Computed values

According to r2SCAN on r2SCAN+rVV10 geometries, intact adsorbed BuPO3H2 on Cu(111) (clean surface) (adsorbed at an areal density of 0.67/nm²) has a work function with the adsorbate of 4.20 eV.

At the r2SCAN on r2SCAN+rVV10 geometries level, intact adsorbed Sn(NMe2)4 on bare Al(111) (coverage 0.91 per nm²) (remark: partly dissociated, with a bond stretched by over 18%; at best metastable, as a reacted form is lower) shows a work function with the adsorbate of 3.68 eV.

At the r2SCAN on r2SCAN+rVV10 geometries level, intact adsorbed TiF4 on Ru(0001) (clean surface) (adsorbed at an areal density of 0.99/nm²) shows a work function with the adsorbate of 5.56 eV.

According to r2SCAN on r2SCAN+rVV10 geometries, intact adsorbed AlHMe2 on clean NiSi(010) surface (indexed in Pnma with b as the shortest axis) (adsorbed at an areal density of 0.89/nm²) (remark: the thin slab distorts; the surface is metastable, as it has a lower form; partly dissociated, with a bond stretched by over 18%; at best metastable, as a reacted form is lower) has a work function with the adsorbate of 4.60 eV.

According to r2SCAN on r2SCAN+rVV10 geometries, reacted Sn(NMe2)4 (split into C6H18N3Sn (on Ta) and C2H6N (on Ta)) on distorted, bare (100) slab of cubic TaN (adsorbed at an areal density of 0.65/nm²) (remark: the thin slab distorts; the surface is metastable, as it has a lower form; other products may be lower) has a work function with the adsorbate of 2.83 eV.

According to r2SCAN on r2SCAN+rVV10 geometries, the adsorbed product of the step N-H* + SiCl4 → N-SiCl3* + HCl on NH/TiN(111) (1 ML, bulk-continuation N sites) (adsorbed at an areal density of 1.08/nm²) (remark: an idealized termination; the product may have lower forms) has a work function with the adsorbate of 3.73 eV.

At the r2SCAN on r2SCAN+rVV10 geometries level, reacted SiI4 (split into I2Si (on Co and Si) and 2 × I (on Co and Si)) on bare CoSi2(111), ending in a Si-Co-Si trilayer (coverage 0.91 per nm²) (remark: other products may be lower) shows a work function with the adsorbate of 4.56 eV.

At the r2SCAN on r2SCAN+rVV10 geometries level, intact adsorbed BF3 on W(110) (clean surface) (adsorbed at an areal density of 0.88/nm²) shows a work function with the adsorbate of 4.96 eV.